LC-ωPBE-D3(BJ)/SMD//B3LYP-D4 predicts that the Si-N cleavage reaction in silicon nitride wet etching by aqueous H2PO4⁻ (model cluster Si(NHSiH3)(OH)2-NHSiH3) (3 further explicit waters, etchant at 1 mol/L, an alternative to the lowest path found, associative path) (remark: this method missed its lab check; ωB97M-V's Si-N barriers are far below those from measured etch rates) has a largest free energy barrier at 25 °C measured from the reactants or any preceding minimum of 56.2 kJ mol⁻¹.

LC-ωPBE-D3(BJ)/SMD//B3LYP-D4 predicts that the aqueous cleavage of the Si-O bond of Si(OSiH3)F2-OSiH3 (a cluster model of SiO2) by OH⁻ (1 further explicit water, etchant at 1 mol/L, associative path) (remark: this method missed its lab check; with so few waters the barrier may be far off) has a largest free energy barrier at 25 °C measured from the reactants or any preceding minimum of 67.7 kJ mol⁻¹ and a common logarithm of the transition-state theory (TST) rate per bond per second in 1 molar etchant at 25 °C of 0.9.